DFT results

| crystal | symmetry | case | theory | electron affinity [eV] |
|---|---|---|---|---|
| Ge$_{3}$Te$_{2}$Se | P3m1, no. 156 | (10$\bar{1}$0) surface, terminated by half a plane of GeSe over GeTe, from the bulk band edges | HSE06 hybrid DFT | 3.99 |
| Ba3IrO6 | C2/m | (001) surface, ending in half a plane of Ba over O, from the bulk band edges | r2SCAN meta-GGA | 1.64 |
| AgAlTeSe | Cc, no. 9 | (11$\bar{1}$) surface, terminated by Ag over Se, from the bulk band edges | HSE06 hybrid DFT | 3.69 |
| Fe$_{11}$O$_{12}$ | P$\bar{1}$, no. 2 | (010) surface, terminated by Fe$_{3}$O$_{4}$ over Fe$_{4}$O$_{3}$, from the bulk band edges | r2SCAN+U | 3.20 |
| In$_{2}$TeS$_{2}$ | I4$_{1}$md, no. 109 | (001) surface, terminated by half a plane of In over Te, from the bulk band edges | HSE06 hybrid DFT | 3.20 |
| Sb$_{2}$S$_{3}$ (diantimony trisulfide) | P2$_{1}$/m, no. 11 | (011) surface, terminated by S over S and S, from the bulk band edges | r2SCAN+rVV10 | 4.63 |
| MgFe(CO3)2 | P-1 | (1-11) surface, ending in 2 O over MgFeC2O2, from the bulk band edges | r2SCAN+U | 2.58 |
| C$_{8}$H$_{18}$Cu$_{3}$N$_{12}$O$_{6}$S$_{2}$ | P$\bar{1}$, no. 2 | (10$\bar{1}$) surface, terminated by N over CuHO, from the bulk band edges | HSE06 hybrid DFT | 3.97 |